Task: estimate the PET-OMAD-S+D3(BJ) (machine-learned potential) result for SrB2S4 (Cccm).
Answer: ΔH$_{f}$ -1.1 eV per atom

Q: What does hybrid DFT (HSE06) give for HfTiRuN$_{3}$ (I4mm) (remark: doubtful: it includes the strain energy of another functional's geometry)?
A: The ΔH$_{f}$ is -1.1 eV per atom.

Q: What does r²SCAN+D3(BJ)-ATM give for Ca$_{2}$GeAl (Cmcm)?
A: The ΔH$_{f}$ is -0.5 eV per atom.

Q: What does TM give for RuGe (R$\bar{3}$m) (remark: doubtful: it includes the strain energy of another functional's geometry)?
A: The ΔH$_{f}$ is 0.1 eV per atom.

Task: estimate the SevenNet-0 (machine-learned potential) result for SrCo$_{2}$Pb$_{2}$ (I4/mmm) (remark: doubtful: it relaxed to a cell whose proportions differ from the given one's by over 8%).
Answer: ΔH$_{f}$ 0.2 eV per atom

Q: What does DFT (PBEsol) give for La$_{2}$AsTe (P4/mmm)?
A: The ΔH$_{f}$ is -1.6 eV per atom.

Q: What does SevenNet-l3i5 (machine-learned potential) give for Nb$_{2}$Mo$_{2}$CN$_{3}$ (Pm)?
A: The ΔH$_{f}$ is -0.6 eV per atom.

Q: What does DFT (PBEsol) give for AgCdAsS$_{4}$ (I$\bar{4}$)?
A: The ΔH$_{f}$ is -0.2 eV per atom.

Task: estimate the DFT (r2SCAN) result for NaLiSnO$_{3}$ (C2).
Answer: ΔH$_{f}$ -1.9 eV per atom

Q: What does r²SCAN+SOC give for ordered In$_{0.25}$Ga$_{0.75}$As$_{0.75}$Sb$_{0.25}$ (P3m1)?
A: The ΔH$_{f}$ is -0.3 eV per atom.

Task: estimate the MS2 result for Ta2NbAl9 (Fmmm) (remark: doubtful: it includes the strain energy of another functional's geometry).
Answer: ΔH$_{f}$ -0.4 eV per atom

Q: What does DFT (r2SCAN) give for La4Pt4Bi3Sb (Imm2)?
A: The ΔH$_{f}$ is -1.1 eV per atom.

Q: What does optB88-vdW give for Sc3RuRh2 (P-3m1) (remark: doubtful: it includes the strain energy of another functional's geometry)?
A: The ΔH$_{f}$ is -1.0 eV per atom.

Q: What does DFT (r2SCAN) give for InTaO$_{4}$ (Cmmm)?
A: The ΔH$_{f}$ is -2.6 eV per atom.

Q: What does LDA+SOC give for Ti$_{6}$AgAl (P$\bar{6}$m2) (remark: doubtful: it includes the strain energy of another functional's geometry)?
A: The ΔH$_{f}$ is -0.1 eV per atom.

Task: estimate the SOGGA11 result for CsIrS2 (P63/mmc).
Answer: ΔH$_{f}$ -0.3 eV per atom

Q: What does hybrid DFT (HSE06) give for Ag$_{2}$Al$_{2}$SO$_{3}$ (Pc)?
A: The ΔH$_{f}$ is -1.7 eV per atom.

Q: What does DFT-LDA give for La$_{2}$AlSi$_{2}$ (Immm)?
A: The ΔH$_{f}$ is -0.7 eV per atom.

Q: What does hybrid DFT (HSE06) give for In$_{3}$AsO$_{4}$ (P6$_{3}$)?
A: The ΔH$_{f}$ is -1.0 eV per atom.

Q: What does PET-OMat-S (machine-learned potential) give for HfTi$_{2}$Au (P4/mmm)?
A: The ΔH$_{f}$ is -0.2 eV per atom.

Task: estimate the DFT (PBEsol) result for Zn2SbTe (P-6m2).
Answer: ΔH$_{f}$ 0.0 eV per atom

Experimentally, GaSe (phase not stated) has a formation enthalpy of -161.2 kJ/mol, or -0.8354 eV/atom.
Q: What does PET-OMat-S (machine-learned potential) give for GaSe (Fm$\bar{3}$m) (remark: doubtful: it includes the strain energy of another functional's geometry)?
A: The ΔH$_{f}$ is -0.4 eV per atom.

Q: What does MACE-MPA-0 (machine-learned potential) give for La$_{2}$Zn$_{3}$InAl$_{4}$ (Amm2)?
A: The ΔH$_{f}$ is -0.4 eV per atom.

Q: What does r²SCAN+rVV10 give for BaNi$_{2}$Sn$_{2}$O$_{7}$ (I4/mmm) (remark: not the ground state)?
A: The ΔH$_{f}$ is -1.9 eV per atom.